Simulation summary

aqueous cleavage of the Al-N bond of AlF2(H2O)-NHAl(OH)2(H2O) (a cluster model of AlN) by H2O2 (keeping its O-O bond), 3 extra explicit H2O, [etchant] = 1 M, incoming ligand coordinates to the metal first by r²SCAN-D4/SMD//B3LYP-D4 (remark: this method missed its lab check; the change with temperature is unreliable; the metal has fewer neighbors than in many solids, so may react far more easily than its film; the metal may hold too few waters; ωB97M-V's barriers on metals are below measured ones; forms with a further bridge, which can be much lower, were left out) => log10 k (Eyring, per bond, k in s⁻¹, 80 °C, 1 M etchant) 4.3
H3O⁺-promoted hydrolysis of the Si–N bond of the Si3N4 model cluster SiF3-N(SiH3)2 in water, microsolvated by 2 extra waters, 1 mol/L etchant, associative route by r²SCAN-D4/SMD//B3LYP-D4 (remark: this method missed its lab check; the change with temperature is unreliable; ωB97M-V's Si-N barriers are far below those from measured etch rates) => log10 k (Eyring, per bond, k in s⁻¹, 80 °C, 1 M etchant) 1.0, log10 k (Eyring, per bond, k in s⁻¹, 160 °C, 1 M etchant) 1.4
the aqueous cleavage of the W-O bond of WO2(OH)-OWO2OH (a cluster model of WO3) by two HF, 3 further explicit waters, etchant at 1 mol/L, its parts already together, a path on which the metal first binds the new group by LC-ωPBE-D3(BJ)/SMD//B3LYP-D4 (remark: this method missed its lab check; the metal has fewer neighbors than in many solids, so may react far more easily than its film; the metal may hold too few waters; ωB97M-V's barriers on metals are below measured ones; forms with a further bridge, which can be much lower, were left out) => log10 of the pseudo-first-order Eyring rate constant per bond in s⁻¹ at 25 °C and 1 mol/L preassociated etchant 3.7
the aqueous cleavage of the Hf-O bond of Hf(OH)3-OTi(OH)3 (a cluster model of doped or mixed HfO2) by H2O2 (keeping its O-O bond), 3 further explicit waters, etchant at 1 mol/L, a path on which the metal first binds the new group by r²SCAN-D4/SMD//B3LYP-D4 (remark: this method missed its lab check; the change with temperature is unreliable; the metal has fewer neighbors than in many solids, so may react far more easily than its film; the metal may hold too few waters; ωB97M-V's barriers on metals are below measured ones; forms with a further bridge, which can be much lower, were left out) => log10 k (Eyring, per bond, k in s⁻¹, 80 °C, 1 M etchant) 4.7
wet-etch step in which water, helped by NH3, breaks the Si-Si bond of Si(OH)F-Si on an edge of a ten-atom silicon cluster terminated by H (cluster model of the (100) Si face), microsolvated by 3 extra waters, 1 mol/L etchant, associative route by LC-ωPBE-D3(BJ)/SMD//B3LYP-D4 (remark: this method missed its lab check; the change with temperature is unreliable) => log10 k (Eyring, per bond, k in s⁻¹, 80 °C, 1 M etchant) 4.2
hydrolysis of the Si–N bond in the silicon nitride cluster model SiF3-N(SiH3)2 by water in aqueous solution, associative reaction in pure water with 2 more waters included explicitly by LC-ωPBE-D3(BJ)/SMD//B3LYP-D4 (remark: this method missed its lab check; the change with temperature is unreliable; ωB97M-V's Si-N barriers are far below those from measured etch rates) => per-bond log10 TST rate (rate in s⁻¹) in water alone at T = 80 °C 4.8, per-bond log10 TST rate (rate in s⁻¹) in water alone at T = 160 °C 4.6
the aqueous cleavage of the Si-N bond of SiF3-NHSiF3 (a cluster model of silicon nitride) by acid hydrolysis with H3O⁺, 3 further explicit waters, etchant at 1 mol/L, associative path by r²SCAN-D4/SMD//B3LYP-D4 (remark: this method missed its lab check; the change with temperature is unreliable; probably too high, as the hydronium must stay beside the bond; ωB97M-V's Si-N barriers are far below those from measured etch rates) => log10 k (Eyring, per bond, k in s⁻¹, 80 °C, 1 M etchant) 5.1, log10 k (Eyring, per bond, k in s⁻¹, 160 °C, 1 M etchant) 4.7
aqueous cleavage of the Si-O bond of Si(OH)-O at a corner of the cage Si4O6, whose other corners bear H (a cluster model of SiO2) by water (helped by H3PO4), microsolvated by 3 extra waters, 1 mol/L etchant, associative route by PBE0-D3(BJ)/SMD//B3LYP-D4 (remark: this method missed its lab check; the change with temperature is unreliable) => log10 k (Eyring, per bond, k in s⁻¹, 80 °C, 1 M etchant) 2.7, log10 k (Eyring, per bond, k in s⁻¹, 160 °C, 1 M etchant) 2.6
the aqueous cleavage of the Zr-O bond of Zr(OH)3-OZr(OH)3 (a cluster model of ZrO2) by OH⁻, 4 further explicit waters, etchant at 1 mol/L, hydrolysis by PBE0-D3(BJ)/SMD//B3LYP-D4 (remark: this method missed its lab check; the change with temperature is unreliable; the metal has fewer neighbors than in many solids, so may react far more easily than its film; the metal may hold too few waters; ωB97M-V's barriers on metals are below measured ones; forms with a further bridge, which can be much lower, were left out) => log10 k (Eyring, per bond, k in s⁻¹, 80 °C, 1 M etchant) 7.4
neutral Si–O bond hydrolysis in Si(OH)F2–OSiH3 (SiO2 cluster model) in water, associative reaction in pure water with 4 more waters included explicitly by DLPNO-CCSD(T)/CBS//B3LYP-D4 plus ωB97M-V/SMD solvation (remark: this method missed its lab check; the change with temperature is unreliable) => per-bond log10 TST rate (rate in s⁻¹) in water alone at T = 80 °C 2.7, per-bond log10 TST rate (rate in s⁻¹) in water alone at T = 160 °C 2.7
scission of the silicon–oxygen bond of Si(OH)3-OB(OH)2, a cluster model of borosilicate glass, by HF plus H3PO4 in water, 3 additional explicit water molecules, 1 M preassociated etchant, associative pathway by ωB97M-V/C-PCM//B3LYP-D4 (remark: this method missed its lab check; the change with temperature is unreliable) => log10 of the pseudo-first-order Eyring rate constant per bond in s⁻¹ at 80 °C and 1 mol/L preassociated etchant 1.2, log10 of the pseudo-first-order Eyring rate constant per bond in s⁻¹ at 160 °C and 1 mol/L preassociated etchant 1.4
the aqueous cleavage of the Ge-O bond of Ge(OGeH3)2(OH)-OGeH3 (a cluster model of GeO2) by H3PO4, 3 further explicit waters, etchant at 1 mol/L, associative path by r²SCAN-D4/SMD//B3LYP-D4 (remark: this method missed its lab check; the change with temperature is unreliable) => log10 k (Eyring, per bond, k in s⁻¹, 80 °C, 1 M etchant) 6.9, log10 k (Eyring, per bond, k in s⁻¹, 160 °C, 1 M etchant) 5.9
Si–Si bond oxidation by H2O2 in the presence of NH3 in water (SiH(OH)2-SiH3 cluster model of Si), microsolvated by 3 additional waters, 1 M etchant with its components preassociated, oxidation via a stepwise route by PBE0-D3(BJ)/SMD//B3LYP-D4 (remark: this method missed its lab check; the change with temperature is unreliable) => log10 of the pseudo-first-order Eyring rate constant per bond in s⁻¹ at 80 °C and 1 mol/L preassociated etchant 5.0
Ge–O scission by HF2⁻(aq) in the Ge(OH)3-OSiH3 cluster representing the oxide of SiGe, 1 M etchant, no further explicit water, associative path by DLPNO-CCSD(T)/CBS//B3LYP-D4 plus ωB97M-V/SMD solvation (remark: this method missed its lab check; the change with temperature is unreliable; with so few waters the barrier may be far off) => log10 k (Eyring, per bond, k in s⁻¹, 80 °C, 1 M etchant) 7.4
aqueous cleavage of the Al-N bond of Al(OH)2(H2O)-NHAl(OH)2(H2O) (a cluster model of AlN) by H2O2 (keeping its O-O bond), 3 extra explicit H2O, [etchant] = 1 M, incoming ligand coordinates to the metal first by PBE0-D3(BJ)/SMD//B3LYP-D4 (remark: this method missed its lab check; the metal has fewer neighbors than in many solids, so may react far more easily than its film; the metal may hold too few waters; ωB97M-V's barriers on metals are below measured ones; forms with a further bridge, which can be much lower, were left out) => log10 k (Eyring, per bond, k in s⁻¹, 25 °C, 1 M etchant) 1.0
reaction in which H2O2 oxidises the Ge–Ge bond of the germanium model fragment Ge(GeH3)(OH)F-GeH3 in an aqueous medium, 1 M etchant, +3 explicit H2O, multi-step oxidation by LC-ωPBE-D3(BJ)/SMD//B3LYP-D4 (remark: this method missed its lab check; the change with temperature is unreliable; ωB97M-V's barriers for Ge and SiGe are far above those from measured etch rates) => log10 k (Eyring, per bond, k in s⁻¹, 80 °C, 1 M etchant) -9.5